Computed values

Formula  System  Method  Site spin magnetisation (Voronoi-cell integration) [electrons]
m-HfO2  complex formed by a tantalum-on-hafnium substitution and an indium-on-hafnium substitution (Ta_{Hf}–In_{Hf}), charge +1, spin 1/2, about C1 symmetry, nucleus: Hf with 7 O at 2.04 to 2.23 Å, 2.23 Å from the atom with the most spin  PBEsol on HSE06 geometries  -0.009